DFT results

Calculations on the gas-phase reaction Ba(EtCp)2 → Ba(EtCp) + EtCp with a collision-limit estimate on ωB97M(2)//PBE0-D3(BJ) (remark: not checked against measurements) yield an upper bound on log10(k∞/s⁻¹) at 200 °C of -20.5, an upper bound on log10(k∞/s⁻¹) at 300 °C of -13.3 and an upper bound on log10(k∞/s⁻¹) at 400 °C of -8.2. Calculations on the gas-phase reaction InCl2(NEtMe) → InCl2 + NEtMe with a collision-limit estimate on r²SCAN-D4//PBE0-D3(BJ) (remark: not checked against measurements) yield an upper bound on log10(k∞/s⁻¹) at 200 °C of -2.9, an upper bound on log10(k∞/s⁻¹) at 300 °C of 1.1 and an upper bound on log10(k∞/s⁻¹) at 400 °C of 3.8. Calculations on the gas-phase reaction GaCl2(acac) → GaCl2 + acac (acac: acetylacetonato) with a collision-limit estimate on r²SCAN-D4//PBE0-D3(BJ) (remark: not checked against measurements) yield an upper bound on log10(k∞/s⁻¹) at 200 °C of -25.8, an upper bound on log10(k∞/s⁻¹) at 300 °C of -17.6 and an upper bound on log10(k∞/s⁻¹) at 400 °C of -11.9. Calculations on the gas-phase reaction Ti(SiMe3)Cl3 → TiCl3 + SiMe3 with a collision-limit estimate on PBE0-D3(BJ) (remark: not checked against measurements) yield an upper bound on log10(k∞/s⁻¹) at 200 °C of -0.2, an upper bound on log10(k∞/s⁻¹) at 300 °C of 3.2 and an upper bound on log10(k∞/s⁻¹) at 400 °C of 5.6. Calculations on the gas-phase reaction TeMeBr → TeMe + Br with a collision-limit estimate on ωB97M(2)//PBE0-D3(BJ) (remark: not checked against measurements; spin-orbit coupling is treated only roughly) yield an upper bound on log10(k∞/s⁻¹) at 200 °C of -7.8, an upper bound on log10(k∞/s⁻¹) at 300 °C of -3.8 and an upper bound on log10(k∞/s⁻¹) at 400 °C of -0.9. With a collision-limit estimate on PBE0-D3(BJ), we obtain for the gas-phase reaction WO2Cl2 → WOCl2 + O (remark: not checked against measurements; a ground state's spin is unsure) an upper bound on log10(k∞/s⁻¹) at 200 °C of -54.5, an upper bound on log10(k∞/s⁻¹) at 300 °C of -41.9 and an upper bound on log10(k∞/s⁻¹) at 400 °C of -33.0. Calculations on the gas-phase reaction Zr(nPr)(OMe)3 → Zr(OMe)3 + nPr with a collision-limit estimate on ωB97M-V//PBE0-D3(BJ) (remark: not checked against measurements) yield an upper bound on log10(k∞/s⁻¹) at 200 °C of -10.6, an upper bound on log10(k∞/s⁻¹) at 300 °C of -5.2 and an upper bound on log10(k∞/s⁻¹) at 400 °C of -1.4. With a collision-limit estimate on r²SCAN-D4//PBE0-D3(BJ), we obtain for the gas-phase reaction [GaH2(OMe)]2 → 2 GaH2(OMe) (remark: not checked against measurements) an upper bound on log10(k∞/s⁻¹) at 200 °C of -1.5, an upper bound on log10(k∞/s⁻¹) at 300 °C of 2.1 and an upper bound on log10(k∞/s⁻¹) at 400 °C of 4.7. Calculations on the gas-phase reaction V(NtBu)(NMe2)3 → V(NtBu)(NMe2)2 + NMe2 with a collision-limit estimate on ωB97M-V//PBE0-D3(BJ) (remark: not checked against measurements; unsure, as CCSD(T) disagrees) yield an upper bound on log10(k∞/s⁻¹) at 200 °C of -8.8, an upper bound on log10(k∞/s⁻¹) at 300 °C of -3.7 and an upper bound on log10(k∞/s⁻¹) at 400 °C of -0.1. With a collision-limit estimate on CCSD(T)//PBE0-D3(BJ), we obtain for the gas-phase reaction Ni(CO)3(SMe2) → Ni(CO)2(SMe2) + CO (remark: not checked against measurements) an upper bound on log10(k∞/s⁻¹) at 200 °C of 4.7, an upper bound on log10(k∞/s⁻¹) at 300 °C of 7.0 and an upper bound on log10(k∞/s⁻¹) at 400 °C of 8.6. With a collision-limit estimate on ωB97M(2)//PBE0-D3(BJ), we obtain for the gas-phase reaction Si(NMe2)3(NEt2) → Si(NMe2)3 + NEt2 (remark: not checked against measurements) an upper bound on log10(k∞/s⁻¹) at 200 °C of -24.3, an upper bound on log10(k∞/s⁻¹) at 300 °C of -16.3 and an upper bound on log10(k∞/s⁻¹) at 400 °C of -10.8. Calculations on the gas-phase reaction GeF4(PMe3) → GeF4 + PMe3 with a collision-limit estimate on r²SCAN-D4//PBE0-D3(BJ) (remark: not checked against measurements) yield an upper bound on log10(k∞/s⁻¹) at 200 °C of 7.9, an upper bound on log10(k∞/s⁻¹) at 300 °C of 9.7 and an upper bound on log10(k∞/s⁻¹) at 400 °C of 10.9. With a collision-limit estimate on CCSD(T)//PBE0-D3(BJ), we obtain for the gas-phase reaction SnMe3(dmp) → SnMe3 + dmp (dmp: 3-dimethylaminopropyl) (remark: not checked against measurements) an upper bound on log10(k∞/s⁻¹) at 200 °C of -11.6, an upper bound on log10(k∞/s⁻¹) at 300 °C of -5.9 and an upper bound on log10(k∞/s⁻¹) at 400 °C of -2.0. Calculations on the gas-phase reaction Ru(Me-amd)2(CO)2 → Ru(Me-amd)2(CO) + CO (Me-amd: N,N'-dimethylacetamidinato) with a collision-limit estimate on PBE0-D3(BJ) (remark: not checked against measurements) yield an upper bound on log10(k∞/s⁻¹) at 200 °C of -2.0, an upper bound on log10(k∞/s⁻¹) at 300 °C of 1.6 and an upper bound on log10(k∞/s⁻¹) at 400 °C of 4.1. With a collision-limit estimate on CCSD(T)//PBE0-D3(BJ), we obtain for the gas-phase reaction Ba(Me-amd)2 → Ba(Me-amd) + Me-amd (Me-amd: N,N'-dimethylacetamidinato) (remark: not checked against measurements; the program warned about an electronic state) an upper bound on log10(k∞/s⁻¹) at 200 °C of -24.0, an upper bound on log10(k∞/s⁻¹) at 300 °C of -16.4 and an upper bound on log10(k∞/s⁻¹) at 400 °C of -11.0. Calculations on the gas-phase reaction Pd(triaz)2 → Pd(triaz) + triaz (triaz: 1,3-diisopropyltriazenido) with a collision-limit estimate on ωB97M-V//PBE0-D3(BJ) (remark: not checked against measurements) yield an upper bound on log10(k∞/s⁻¹) at 200 °C of -12.1, an upper bound on log10(k∞/s⁻¹) at 300 °C of -6.0 and an upper bound on log10(k∞/s⁻¹) at 400 °C of -1.8. Calculations on the gas-phase reaction NbF4(NHMe) → NbF4 + NHMe with a collision-limit estimate on PBE0-D3(BJ) (remark: not checked against measurements) yield an upper bound on log10(k∞/s⁻¹) at 200 °C of -15.3, an upper bound on log10(k∞/s⁻¹) at 300 °C of -9.3 and an upper bound on log10(k∞/s⁻¹) at 400 °C of -5.0. Calculations on the gas-phase reaction GaH2(vinyl) → GaH2 + vinyl with a collision-limit estimate on r²SCAN-D4//PBE0-D3(BJ) (remark: not checked against measurements) yield an upper bound on log10(k∞/s⁻¹) at 200 °C of -18.0, an upper bound on log10(k∞/s⁻¹) at 300 °C of -11.7 and an upper bound on log10(k∞/s⁻¹) at 400 °C of -7.3. Calculations on the gas-phase reaction MnCp(CO)2(NH3) → MnCp(CO)2 + NH3 with a collision-limit estimate on ωB97M-V//PBE0-D3(BJ) (remark: not checked against measurements; unsure, as CCSD(T) disagrees; a ground state's spin is unsure) yield an upper bound on log10(k∞/s⁻¹) at 200 °C of 8.2, an upper bound on log10(k∞/s⁻¹) at 300 °C of 10.1 and an upper bound on log10(k∞/s⁻¹) at 400 °C of 11.3. With a collision-limit estimate on ωB97M-V//PBE0-D3(BJ), we obtain for the gas-phase reaction TePhCl → TeCl + Ph (remark: not checked against measurements; spin-orbit coupling is treated only roughly) an upper bound on log10(k∞/s⁻¹) at 200 °C of -10.7, an upper bound on log10(k∞/s⁻¹) at 300 °C of -5.6 and an upper bound on log10(k∞/s⁻¹) at 400 °C of -2.1. Calculations on the gas-phase reaction TiMe → Ti + Me with a collision-limit estimate on ωB97M(2)//PBE0-D3(BJ) (remark: not checked against measurements; a ground state's spin is unsure) yield an upper bound on log10(k∞/s⁻¹) at 200 °C of -6.6, an upper bound on log10(k∞/s⁻¹) at 300 °C of -2.7 and an upper bound on log10(k∞/s⁻¹) at 400 °C of 0.1. With a collision-limit estimate on CCSD(T)//PBE0-D3(BJ), we obtain for the gas-phase reaction GaBr3(NH2Me) → GaBr3 + MeNH2 (remark: not checked against measurements) an upper bound on log10(k∞/s⁻¹) at 200 °C of 2.3, an upper bound on log10(k∞/s⁻¹) at 300 °C of 5.1 and an upper bound on log10(k∞/s⁻¹) at 400 °C of 7.0. With a collision-limit estimate on ωB97M(2)//PBE0-D3(BJ), we obtain for the gas-phase reaction Nb(SiMe3)F4 → NbF4 + SiMe3 (remark: not checked against measurements) an upper bound on log10(k∞/s⁻¹) at 200 °C of -3.3, an upper bound on log10(k∞/s⁻¹) at 300 °C of 0.6 and an upper bound on log10(k∞/s⁻¹) at 400 °C of 3.3. With a collision-limit estimate on r²SCAN-D4//PBE0-D3(BJ), we obtain for the gas-phase reaction WO2I2 → WO2I + I (remark: not checked against measurements) an upper bound on log10(k∞/s⁻¹) at 200 °C of -17.5, an upper bound on log10(k∞/s⁻¹) at 300 °C of -11.5 and an upper bound on log10(k∞/s⁻¹) at 400 °C of -7.2.